{"compound": "a single Ir adatom at an A step (with a square microfacet) of Cu(111)", "method": "transition-state theory on PBEsol with r2SCAN+rVV10's prefactor", "remark": "the same calculation in r2SCAN+rVV10 missed its lab check on barriers; the adatom is metastable, as it's lower once it enters or rearranges the surface", "rate per path of hopping along the step's foot (25 °C) [s⁻¹]": 76, "rate per path of hopping along the step's foot (100 °C) [s⁻¹]": 10000, "rate per path of hopping along the step's foot (250 °C) [s⁻¹]": 2.7e+06, "rate per path of hopping along the step's foot (400 °C) [s⁻¹]": 5.9e+07}